Simulation summary

Task: estimate the r²SCAN result for the (110) surface of Ca3Al2As4 (C2/c) (ending in Ca over As).
Answer: outward shift δz of outer Ca atoms with respect to mid-slab -0.20 Å

Q: What does r²SCAN give for cubic antiperovskite Ca3BiN(110) (terminated by a half layer of Ca over CaBiN)?
A: The outward shift δz of outer Ca atoms with respect to mid-slab is -0.42 Å.

Q: What does r²SCAN+U give for CaVO2(21-34) (R-3m) (terminated by CaVO2 over CaVO2)?
A: The outward shift δz of outer O atoms with respect to mid-slab is -0.10 Å, the outward shift δz of outer Ca atoms with respect to mid-slab is 0.05 Å and the outward shift δz of outer V atoms with respect to mid-slab is -0.23 Å.

Task: estimate the r²SCAN result for Ba7Nb(BO3)6(3-2-12) (R-3) (terminated by O over 2 O).
Answer: outward shift δz of outer O atoms with respect to mid-slab -0.09 Å

Q: What does r²SCAN give for CuBSe2(110) (C2/m) (terminated by a half layer of Cu over B)?
A: The outward shift δz of outer Cu atoms with respect to mid-slab is -1.92 Å.

Q: What does r²SCAN give for EuPdGa3(001) (Cmcm) (terminated by a half layer of EuPdGa over 2 Ga)?
A: The outward shift δz of outer Pd atoms with respect to mid-slab is -0.43 Å, the outward shift δz of outer Ga atoms with respect to mid-slab is -0.07 Å and the outward shift δz of outer Eu atoms with respect to mid-slab is -0.16 Å.

Task: estimate the r²SCAN result for ditantalum pentoxide(001) (C2) (terminated by O over Ta).
Answer: outward shift δz of outer O atoms with respect to mid-slab -0.26 Å

Task: estimate the r²SCAN result for YBi12O20(100) (I23) (terminated by 2 O over 2 Bi).
Answer: outward shift δz of outer O atoms with respect to mid-slab -0.17 Å

Task: estimate the r²SCAN result for NdOs2Si2(001) (I4/mmm) (terminated by a half layer of Nd over Si).
Answer: outward shift δz of outer Nd atoms with respect to mid-slab -0.35 Å

Q: What does r²SCAN+U give for trirutile nickel(II) antimonate(001) (terminated by a half layer of NiO2 over SbO2)?
A: The outward shift δz of outer Ni atoms with respect to mid-slab is 0.07 Å and the outward shift δz of outer O atoms with respect to mid-slab is 0.11 Å.

Task: estimate the r²SCAN result for AuCu3-type YbSn3(100) (terminated by a half layer of Sn over YbSn).
Answer: outward shift δz of outer Sn atoms with respect to mid-slab -0.18 Å

Q: What does r²SCAN give for the (100) surface of Mg2GeS4 (Pnma) (ending in Mg over 2 S)?
A: The outward shift δz of outer Mg atoms with respect to mid-slab is -1.44 Å.

Task: estimate the r²SCAN result for the (011) surface of VPd2 (Immm) (ending in Pd over V).
Answer: outward shift δz of outer Pd atoms with respect to mid-slab 0.00 Å

Task: estimate the r²SCAN result for palladium(II) oxide chloride(001) (I4_1/amd) (terminated by a half layer of Pd over Cl).
Answer: outward shift δz of outer Pd atoms with respect to mid-slab -1.15 Å

Task: estimate the r²SCAN result for the (101) surface of BaB4O7 (Pnma) (ending in B2O3 over BaO2).
Answer: outward shift δz of outer B atoms with respect to mid-slab -0.37 Å

Task: estimate the r²SCAN result for cupric selenide(010) (Cmcm) (terminated by Cu over a half layer of Se, 2 Cu and 2 Se).
Answer: outward shift δz of outer Cu atoms with respect to mid-slab -1.96 Å

Q: What does r²SCAN+rVV10 give for Ga2SnTe(110) (I-42d) (terminated by Ga2SnTe over Ga2SnTe)?
A: The outward shift δz of outer Sn atoms with respect to mid-slab is 0.53 Å and the outward shift δz of outer Te atoms with respect to mid-slab is 0.05 Å.

Task: estimate the r²SCAN result for the (100) surface of UNi4Sn (F-43m) (ending in half a plane of U over 2 Ni).
Answer: outward shift δz of outer U atoms with respect to mid-slab -0.42 Å

Q: What does r²SCAN give for the (101) surface of NdRh2P2 (P4/nmm) (ending in half a plane of Nd over RhP)?
A: The outward shift δz of outer Nd atoms with respect to mid-slab is -0.23 Å.

Task: estimate the r²SCAN result for Ni2CuZn3(100) (P4/mmm) (terminated by a half layer of Zn over Ni2Cu).
Answer: outward shift δz of outer Zn atoms with respect to mid-slab -0.07 Å

Q: What does r²SCAN give for orthorhombic MgB12C2(011) (terminated by 2 B over Mg)?
A: The outward shift δz of outer B atoms with respect to mid-slab is -0.10 Å.

Q: What does r²SCAN+rVV10 give for the (111) surface of TlI (Cmcm) (ending in I over Tl)?
A: The outward shift δz of outer I atoms with respect to mid-slab is -0.14 Å.

Task: estimate the r²SCAN result for the (010) surface of IrIn3 (Pnma) (ending in In over IrIn).
Answer: outward shift δz of outer In atoms with respect to mid-slab -0.12 Å

Task: estimate the r²SCAN result for the (101) surface of MnCoGe (Pnma) (ending in Ge over Mn).
Answer: outward shift δz of outer Ge atoms with respect to mid-slab 0.06 Å

Q: What does r²SCAN+rVV10 give for the (010) surface of Ba3ScBi3 (P21/c) (ending in Bi over Ba, half a plane of Ba, half a plane of Ba and ScBi2)?
A: The outward shift δz of outer Bi atoms with respect to mid-slab is 0.01 Å.

Task: estimate the r²SCAN result for the (011) surface of Tl3B3S10 (P-1) (ending in Tl over Tl and TlS2).
Answer: outward shift δz of outer Tl atoms with respect to mid-slab -0.28 Å

Q: What does r²SCAN give for lanthanum dicyanamide(010) (Cmcm) (terminated by N over 2 C)?
A: The outward shift δz of outer N atoms with respect to mid-slab is -0.08 Å.

Q: What does r²SCAN+U give for BaCaCrF7(111) (P2/c) (terminated by F (out of 3 F) over 4 F, 2 F (out of 3 F) and CrF)?
A: The outward shift δz of outer F atoms with respect to mid-slab is -0.12 Å.

Q: What does r²SCAN give for calcium ruthenium trioxide(100) (Pnma) (terminated by 2 O over Ca)?
A: The outward shift δz of outer O atoms with respect to mid-slab is -0.15 Å.

Q: What does r²SCAN give for Cu2FeSiS4(120) (Pmn2_1) (terminated by CuS over FeS and CuS)?
A: The outward shift δz of outer Cu atoms with respect to mid-slab is -0.53 Å and the outward shift δz of outer S atoms with respect to mid-slab is 0.06 Å.

Task: estimate the r²SCAN result for the (110) surface of ZnBeO2 (I-42d) (ending in O over ZnBe).
Answer: outward shift δz of outer O atoms with respect to mid-slab -0.04 Å

Q: What does r²SCAN+rVV10 give for ordered In0.5Al0.5Sb(110) (I-42d) (terminated by Sb over InAl)?
A: The outward shift δz of outer Sb atoms with respect to mid-slab is 0.28 Å.